Computed values

According to DFT-r2SCAN, intermetallic LaY2MgAu4 (R-3m) has a number of electrons in occupied 5d states per Au atom of 9.6 and an Au 5d-band center vs. E_F (occupied states) of -4.99 eV. According to DFT-r2SCAN, Ca5FSi3 (I4/mcm) has a number of electrons in occupied 3p states per Si atom of 4.1, a Si 3p-band center vs. E_F (occupied states) of -1.42 eV, a number of electrons in occupied 2p states per F atom of 5.8 and a F 2p-band center vs. E_F (occupied states) of -7.32 eV. According to r²SCAN+U+rVV10, thallium silver vanadium iodide (TlAgVI6) (C2) has a number of electrons in occupied 6s states per Tl atom of 1.9, a barycentre of the filled part of the Tl 6s band referenced to the valence band edge E_v of -4.42 eV, a number of electrons in occupied 6p states per Tl atom of 1.0, a number of electrons in occupied 4d states per Ag atom of 9.7, a barycentre of the filled part of the Ag 4d band referenced to the valence band edge E_v of -3.68 eV and a number of electrons in occupied 3d states per V atom of 3.6. At the DFT-r2SCAN level, intermetallic Y2InSn (P4/mmm) shows a number of electrons in occupied 5s states per Sn atom of 1.4, a Sn 5s-band center vs. E_F (occupied states) of -7.64 eV, a number of electrons in occupied 5p states per Sn atom of 2.9 and a Sn 5p-band center vs. E_F (occupied states) of -2.51 eV. At the r²SCAN+U level, LaFePoO6 (P-31c) shows a number of electrons in occupied 6p states per Po atom of 1.3, a barycentre of the filled part of the Po 6p band referenced to the valence band edge E_v of -4.74 eV, a number of electrons in occupied 2p states per O atom of 4.9 and a barycentre of the filled part of the O 2p band referenced to the valence band edge E_v of -2.28 eV. At the DFT-r2SCAN level, CmFe2AsN (Cmcm) shows a number of electrons in occupied 4s states per As atom of 1.5, an As 4s-band center vs. E_F (occupied states) of -12.60 eV, a number of electrons in occupied 4p states per As atom of 3.9, an As 4p-band center vs. E_F (occupied states) of -4.74 eV, a number of electrons in occupied 2p states per N atom of 4.2 and a N 2p-band center vs. E_F (occupied states) of -4.23 eV. At the DFT-r2SCAN level, calcium gallium tin oxide (CaGa2SnO6) (R3) shows a number of electrons in occupied 5p states per Sn atom of 0.9, a barycentre of the filled part of the Sn 5p band referenced to the valence band edge E_v of -3.25 eV, a number of electrons in occupied 2p states per O atom of 5.0 and a barycentre of the filled part of the O 2p band referenced to the valence band edge E_v of -1.88 eV. According to DFT-r2SCAN, barium bismuth indium oxide (Ba4BiInO8) (Cmmm) has a number of electrons in occupied 5s states per In atom of 0.6, a barycentre of the filled part of the In 5s band referenced to the valence band edge E_v of -5.20 eV, a number of electrons in occupied 5p states per In atom of 0.7, a barycentre of the filled part of the In 5p band referenced to the valence band edge E_v of -2.98 eV, a number of electrons in occupied 2p states per O atom of 5.2 and a barycentre of the filled part of the O 2p band referenced to the valence band edge E_v of -1.48 eV. At the DFT-r2SCAN level, lanthanum cobalt palladium germanide (LaCoPdGe2) (I-4m2) shows a number of electrons in occupied 4d states per Pd atom of 9.2, a Pd 4d-band center vs. E_F (occupied states) of -3.70 eV, a number of electrons in occupied 4s states per Ge atom of 1.4, a Ge 4s-band center vs. E_F (occupied states) of -8.99 eV, a number of electrons in occupied 4p states per Ge atom of 3.0 and a Ge 4p-band center vs. E_F (occupied states) of -3.14 eV. According to r²SCAN+U, BaHo2NiO5 (Immm) has a number of electrons in occupied 2p states per O atom of 5.1 and a barycentre of the filled part of the O 2p band referenced to the valence band edge E_v of -2.53 eV. According to DFT-r2SCAN, intermetallic Ru4Ir5 (I4/mmm) has a number of electrons in occupied 4d states per Ru atom of 7.1, a Ru 4d-band center vs. E_F (occupied states) of -3.30 eV, a number of electrons in occupied 5d states per Ir atom of 7.8 and an Ir 5d-band center vs. E_F (occupied states) of -3.83 eV. According to DFT-r2SCAN, intermetallic La3In4Al2 (C2/m) has a number of electrons in occupied 5d states per La atom of 2.3, a La 5d-band center vs. E_F (occupied states) of -1.87 eV, a number of electrons in occupied 4f states per La atom of 0.1, a La 4f-band center vs. E_F (occupied states) of -1.43 eV, a number of electrons in occupied 5s states per In atom of 1.0 and an In 5s-band center vs. E_F (occupied states) of -6.10 eV. According to r²SCAN+U+rVV10, potassium calcium titanium chloride (KCaTiCl6) (C2/c) has a number of electrons in occupied 3p states per K atom of 6.0, a barycentre of the filled part of the K 3p band referenced to the valence band edge E_v of -12.64 eV, a number of electrons in occupied 3d states per Ti atom of 2.4, a barycentre of the filled part of the Ti 3d band referenced to the valence band edge E_v of -2.54 eV, a number of electrons in occupied 3p states per Cl atom of 5.6 and a barycentre of the filled part of the Cl 3p band referenced to the valence band edge E_v of -2.96 eV. According to DFT-r2SCAN, lanthanum magnesium carbide (La3MgC) (Pm-3m) has a number of electrons in occupied 5d states per La atom of 2.2, a La 5d-band center vs. E_F (occupied states) of -1.20 eV, a number of electrons in occupied 4f states per La atom of 0.2, a La 4f-band center vs. E_F (occupied states) of -1.06 eV, a number of electrons in occupied 2p states per C atom of 3.1 and a C 2p-band center vs. E_F (occupied states) of -1.62 eV. At the DFT-r2SCAN level, Ba3Ca4Au4 (Immm) shows a number of electrons in occupied 5p states per Ba atom of 6.0, a Ba 5p-band center vs. E_F (occupied states) of -14.37 eV, a number of electrons in occupied 5d states per Au atom of 9.9 and an Au 5d-band center vs. E_F (occupied states) of -4.75 eV. At the r²SCAN+U level, cerium promethium chloride (CePmCl5) (P2_1/m) shows a number of electrons in occupied 5d states per Ce atom of 1.4, a number of electrons in occupied 4f states per Ce atom of 1.3, a barycentre of the filled part of the Ce 4f band referenced to the valence band edge E_v of -1.11 eV, a number of electrons in occupied 5d states per Pm atom of 1.6, a barycentre of the filled part of the Pm 5d band referenced to the valence band edge E_v of -4.41 eV and a number of electrons in occupied 3p states per Cl atom of 5.4.